Simulation summary

Crystal; Space group; System; Functional; Remark; Result
bare RuO2(110); -; ordered monolayer of the amine C18H39N (R-NH2 → RNH2*, R = octadecyl); r2SCAN+rVV10 on rev-vdW-DF2 geometries; "not checked against measurements; r2SCAN+rVV10's magnetism here may be an artefact; a small difference, which magnifies errors; at one density or more, without spin, though the layer may be magnetic"; "ΔE per added molecule (2.55 → 3.40 molecules/nm², ΔE < 0 favorable) -2.9 eV; ΔE per added molecule (3.40 → 5.10 molecules/nm², ΔE < 0 favorable) -1.5 eV"
[Ta(C3H2O4)(C3H3O4)(OH)3]⁻ anion in water; -; "distorted octahedral, singlet, ligand bound by 3 carboxyl O, protonated at carboxyl O; ligand, in any protonation state: malonate"; B3LYP-D4/C-PCM with no outer waters; -; "d(O–H) of the most positively charged hydrogen 0.969 angstrom; ZPVE 416.9 kJ mol⁻¹; co-ordination number of the tantalum centre 6"
a (001) superlattice of perovskite BaTiO3 and BaSnO3; -; 2 and 2 cation planes in turn, stress-free, space group Amm2, pseudocubic axes a ≤ b; PBEsol on r2SCAN+rVV10 geometries; not checked against measurements; "avg. Ba Born effective charge (BEC, aa component) 2.80 e; bb component of the Born effective charge tensor averaged over Ba sites 2.80 e; site-averaged BEC of Ba along c 2.75 e; avg. Ti Born effective charge (BEC, aa component) 5.49 e; bb component of the Born effective charge tensor averaged over Ti sites 5.49 e; site-averaged BEC of Ti along c 5.87 e"
Re(0001) (clean surface); -; ordered monolayer of the thiol C6H6S (R-SH → RS* + ½ H2, R = phenyl), 2-molecule cell, 5.08 molecules/nm²; BEEF-vdW on rev-vdW-DF2 geometries; not checked against measurements; "ΔE_rxn per molecule (vs uncoated surface + gas, negative if favourable) -1.69 eV; bare-surface work function Φ0 5.24 eV"
aqueous conversion of [Cu(C8H4O4)(H2O)2]⁻ (T-shaped, singlet, ligand bound by 1 carboxyl O) to [Cu(C8H4O4)(H2O)3]⁻ (tetrahedral, singlet, ligand bound by 1 carboxyl O); -; "balanced by liquid water; ligand, in any protonation state: phthalate"; ωB97M-V/SMD//B3LYP-D4 with 12 explicit outer waters and a learned potential's vibrations; "not checked against measurements; unsure by about 10 kJ/mol"; ΔG°(25 °C) 10.0 kJ mol⁻¹
amorphous LaAlO3; -; one He atom, at one cell's bottleneck, in a ring of 3 Al, 1 La and 4 O atoms, centred 2.04 Å from the nearest atom of the undisturbed glass, closest contact He to O 2.20 Å; r2SCAN+rVV10; "not checked against measurements; a learned potential made the glass; a lower site may be missing"; migration energy Em (deepest site to the peak of the lowest-barrier path across the glass) 0.88 eV
α-quartz SiO2; #154; pair made of a N dopant on an O site and a Hf dopant on a Si site (N_{O}–Hf_{Si}), charge +2, spin 1/2, about C1 symmetry, nucleus: O with 2 Si at 1.58 to 1.61 Å, 3.46 Å from the atom with the most spin; HSE; -; "a_iso(¹⁷O) -1.85 MHz; ¹⁷O anisotropic HFCC A_aniso (A∥ = A_iso + 2A_aniso) -2.54 MHz; ¹⁷O quadrupolar coupling constant CQ -5.20 MHz; quadrupolar asymmetry parameter ηQ 0.24; integrated spin magnetization in the atom's Voronoi volume 0.012 electrons; l = 1 component of the spin population in the atom's PAW sphere 0.011 electrons"
amorphous In-Zn-O with In:Zn = 1:5; -; "O atom (bonded to 3 In; to 3 In and 1 Zn without the defect; 3.21 Å from the defect) at an O vacancy (charge 0; the missing O was bonded to 1 In and 3 Zn; nearest metals Zn at 1.6 Å, Zn at 2.1 Å, Zn at 2.3 Å, In at 2.6 Å and Zn at 3.3 Å)"; r²SCAN; "not checked against measurements; a learned potential made the glass; with the core hole its sign may differ"; "initial-state O 1s core-level binding energy shift relative to the O average in the defect-free film -0.39 eV; O 1s binding energy shift without final-state effects, relative to the same atom in the absence of the defect -0.55 eV"
HfO2 (amorphous); -; reaction Hf-O + H2S → Hf-SH + H-O of one molecule with one Hf-O bond, representative Hf–O bond of 2.28 Å, attacked Hf 8-coordinated by O, leaving O bonded to 4 Hf at 90°, 97° and 100° to the bond, pristine glass before the molecule arrives; r2SCAN+rVV10; a learned potential made the glass; "atoms-in-molecules (AIM) charge on the Hf undergoing attack 2.64 e; AIM charge on the departing oxygen atom -1.33 e"
polar orthorhombic (Pca21) HfO2 with Mg on 6.25% of the cation sites and compensating vacancies on 3.12% of the O sites; -; (111) film at 0% biaxial strain, one quasi-random Hf30Mg2O62 cell, uniform polarization reversal with oxygen crossing the cation planes, through Pbcm; r2SCAN+rVV10; -; "mean anion travel with respect to the cation sublattice 0.735 angstrom; average effective charge carried by an anion during switching -2.01 e"
breakup of surface-bound Rh(CH2CHCH2)3 into adsorbed Rh(CH2CHCH2)2 and CH2CHCH2 fragments on the (111) face of rhodium already carrying 7.6 CO per square nanometer; -; in-plane cell area 1.57 nm²; optB88-vdW//rev-vdW-DF2; "the same calculation in rev-vdW-DF2 missed its lab check on clean surfaces' barriers; the path may rise further; any barrier to entering the layer is left out; only an estimate, as no saddle converged"; Ea,app (from the gas-phase reactant) -1.83 eV
a-Ga2O3; -; Ga atom (bonded to 5 O at 1.81 to 2.18 Å), quenched structure 8, no defects; r²SCAN; "such values missed their lab check; a learned potential made the glass"; "C_Q(⁷¹Ga) -13.2 MHz; ηQ 0.58"
Br-covered Mo(211) at a coverage of 1.0 Br atoms/nm², starting from the clean surface; -; reaction 1/2 Br2(g) → Br(surface), surface area of 0.97 nm² per cell; rev-vdW-DF2//r2SCAN+rVV10; "r2SCAN+rVV10 missed its lab check; r2SCAN+rVV10's magnetism here may be an artefact"; coverage-averaged reaction energy, 0 → this coverage -3.00 eV
initially bare Ru(10-10), after adsorbing 6.5 H per nm²; -; 0.92 nm² cell; r2SCAN+rVV10; "its electronic state is in doubt; r2SCAN+rVV10's magnetism here may be an artefact"; number of back bonds broken in the simulation cell 0
initially bare (100) surface of ZrN after replacing 2.4 N per nm² with 3 F each; -; removal of one surface atom as ZrF4(g), surface area of 0.84 nm² per cell; r2SCAN+rVV10; "not checked against measurements; an upper bound"; removal energy of the most easily removed site found, with surface species providing any ligands 5.56 eV
amorphous In-Ga-O with In:Ga = 1:5; -; O atom (bonded to 3 Ga at 1.82 to 1.97 Å), quenched structure 4, no defects; r²SCAN; "such values missed their lab check; a learned potential made the glass"; "NQCC C_Q for ¹⁷O 4.67 MHz; ηQ 0.22"
titanium nitride TiN; #225; adsorbed atomic H on the (100) surface, stepped (501) surface without reconstruction, 10.5 Å terraces, step edges parallel to [010], one H for every 8.4 Å of step, at the terrace center and 1-fold coordinated by terrace N; GGA-PBEsol; "not checked against measurements; on a coarse k-mesh; may be a saddle"; relative energy (lowest-energy mid-terrace site set to zero) 0.19 eV
Ga dangling bond (backed by three As) with Ge in place of the Ga near the interface of Al2O3 on In0.5Ga0.5As(110); -; In0.5Ga0.5As side of interface 2, the lower (110) face of In0.5Ga0.5As against Al2O3, 0.8 Å in; TASK; "one site in one model; the same calculation in HSE06 missed its lab check"; thermodynamic charge transition level ε(+1/0) referenced to the In0.5Ga0.5As valence band maximum 0.05 eV
amorphous MgSiO3; -; one Ne atom; PBE0-D3(BJ) on r2SCAN+rVV10 geometries; "not checked against measurements; a learned potential made the glass; in some cells counted from a lower form of the glass"; "median of ETS − E_gas for permeation over 5 cells (TS: highest point of the easiest path through the glass, gas: free-gas reference state) 1.72 eV; energy barrier for diffusion along the easiest path through the glass (highest point minus lowest-energy site, median of 5 supercells) 1.50 eV"
CH3CH2CH2* → CH3CHCH2* + H* on Al/Ru-terminated RuAl(110); -; -; rev-vdW-DF2; -; "C–H distance in the transition state, breaking bond 1.51 angstrom; magnitude of the TS imaginary frequency with the slab atoms held fixed 741 1/cm; transition-state net Bader charge of the adsorbate -0.39 e; E_ZPE(TS) − E_ZPE(IS) -0.09 eV"
Mg_3 on clean AlN(10-10); -; lowest-energy isomer identified, without surface reaction; GGA-PBEsol; "the same calculation in r2SCAN+rVV10 missed its lab check; the program warned about an electronic state"; single-atom removal energy, referenced to an isolated adatom on the surface 0.07 eV
otherwise H-covered Si(001)-2×1; -; band of the rock of GeH3 bonded to Ge (2 modes per cell) at the reacting site after the step Ge2H6(g) → Ge2H5* + H* (at the two atoms of one dimer (bare Ge and bare Ge)), 2.4 nm² cell; rev-vdW-DF2; the product may have lower forms; mean harmonic wavenumber weighted by IR intensity 441 1/cm
Pmc21 MgZnO2 doped with 1.3×10^21 cm^-3 Ce on Mg sites (6.25% substitution); -; neutral dopants arranged periodically in an ordered alloy, fixed undoped r2SCAN cell, without spin-orbit interaction; r²SCAN; "not checked against measurements; dopant states pin the Fermi level, so the carrier count is an estimate"; "mean energy of the second-lowest majority-spin Ce f level in the conduction band (above the valence band edge) 4.86 eV; bottom of the second-lowest majority-spin Ce f level in the conduction band (above the valence band edge) 4.30 eV; top of the second-lowest majority-spin Ce f level in the conduction band (above the valence band edge) 5.68 eV; filling of the second-lowest majority-spin Ce f level in the conduction band 0.0 %; share on Ce of the second-lowest majority-spin Ce f level in the conduction band 85 %"
amorphous InGaZnO4 (cooled at 270 K/ps); -; "O atom (bonded to 1 In and 2 Ga; 3.46 Å from the defect) at interstitial H (charge +1; as a hydroxyl; nearest metals Zn at 2.3 Å, Zn at 2.5 Å, Ga at 2.7 Å, Ga at 3.0 Å and In at 3.0 Å)"; HSE06 on r2SCAN geometries; "such values missed their lab check; a learned potential made the glass"; NQCC C_Q for ¹⁷O 5.17 MHz